## POI3 in Pnma
PBE+D3 results
calculated minimum direct band gap: 1.49 eV